{"compound": "SrMg2Bi2 (11-20) surface", "space_group": "P-3m1", "system": "4.8 Å thick", "method": "HSE06@PBE", "computed energy band gap [eV]": 1.8}
{"compound": "Al3NP2", "space_group": "P3m1", "method": "GGA-PBEsol", "remark": "doubtful: the gap is so narrow that the bands may be crossed or inverted", "computed energy band gap [eV]": 0.0}
{"compound": "3C-silicon carbide (110) surface", "system": "7.7 Å layer with hydrogen surface passivation", "method": "GGA-PBEsol", "computed energy band gap [eV]": 2.0, "lab value": "bulk SiC (3C, F-43m): band gap = 2.36 eV (298 K)"}
{"compound": "Fe2CoPt", "space_group": "Immm", "method": "GGA-PBE", "computed energy band gap [eV]": 0.0}
{"compound": "ordered Mg0.5Zn0.5Se", "system": "(11-20)-cut slab, ≈8-Å-thick layer, film plane {110} in the underlying cubic frame, outermost Se exchanged for O", "method": "HSE", "computed energy band gap [eV]": 2.7}
{"compound": "ordered Hf0.75Ti0.25O2", "space_group": "I-42m", "method": "r²SCAN", "computed energy band gap [eV]": 3.8}
{"compound": "alpha-gallium(III) oxide (0001) surface", "system": "4.5 Å thick", "method": "DFT-LDA", "computed energy band gap [eV]": 2.3, "lab value": "bulk Ga2O3 (α, corundum, R-3c): band gap = 5.1 eV"}
{"compound": "TiWN2", "space_group": "P-6m2", "system": "(11-20) surface, 8.5 Å film", "method": "GGA-PBEsol", "computed energy band gap [eV]": 0.0}
{"compound": "ordered ZnS0.6Se0.2Te0.2 (010) surface", "space_group": "Imm2", "system": "7.9 Å thick", "method": "HSEsol", "computed energy band gap [eV]": 2.4}
{"compound": "t-zirconium dioxide (101) surface", "system": "5.9 Å thick", "method": "HSE06@PBE", "computed energy band gap [eV]": 5.7, "lab value": "bulk ZrO2 (tetragonal, P42/nmc): band gap = 5.8 eV"}
{"compound": "ThSi2-type barium digermanide (110) surface", "system": "10.0 Å thick", "method": "BLYP", "computed energy band gap [eV]": 0.0, "lab value": "bulk BaGe2 (orthorhombic, Pnma): band gap = 1.0 eV"}
{"compound": "wurtzite aluminum phosphide (10-10) surface", "space_group": "P6_3mc", "system": "10.0 Å thick", "method": "HSE06@PBE", "computed energy band gap [eV]": 2.6, "lab value": "bulk AlP (F-43m): band gap = 2.45 eV (300 K)"}
{"compound": "hexagonal indium nitride (11-20) surface", "system": "7.1 Å thick", "method": "GGA-PBE", "computed energy band gap [eV]": 0.5, "lab value": "bulk InN (P63mc): band gap = 0.7 eV (300 K, direct)"}
{"compound": "w-boron nitride (11-20) surface", "system": "8.9 Å thick", "method": "HSE06@PBE", "computed energy band gap [eV]": 5.3, "lab value": "bulk BN (h-BN, P63/mmc): band gap = 5.9 eV (approximate)"}
{"compound": "ordered GeSn1.5Si0.5N4", "space_group": "C2", "method": "HSE06@PBE", "computed energy band gap [eV]": 2.1}
{"compound": "LaTe2", "space_group": "Pma2", "system": "(100) surface, 11.3 Å film", "method": "vdW-DF", "computed energy band gap [eV]": 0.0}
{"compound": "ordered Sc0.5Al0.5N", "space_group": "Cm", "method": "GGA-PBEsol", "computed energy band gap [eV]": 1.7}
{"compound": "VMnB8", "space_group": "P2/m", "method": "GGA-PBE", "computed energy band gap [eV]": 0.0}
{"compound": "anosovite-type tantalum(V) nitride", "method": "PBE0@PBE", "computed energy band gap [eV]": 3.0}
{"compound": "Ni3Cl5Br", "space_group": "Cm", "system": "2D slab, 1-layer", "method": "vdW-DF2", "computed energy band gap [eV]": 1.0}
{"compound": "ordered Ta0.75Nb0.25AsO5", "space_group": "Pm", "method": "GGA-PBE", "computed energy band gap [eV]": 2.7}
{"compound": "TiAl4 (100) surface", "space_group": "C2/m", "system": "10.9 Å thick", "method": "WC", "computed energy band gap [eV]": 0.0}
{"compound": "ZrTi2N3 (001) surface", "space_group": "Immm", "system": "4.6 Å thick", "method": "DFT-LDA", "computed energy band gap [eV]": 0.0}
{"compound": "Cd2ZnS2Se", "space_group": "I-4m2", "system": "(100) surface, 8.1 Å film", "method": "PBE0@PBE", "computed energy band gap [eV]": 3.2}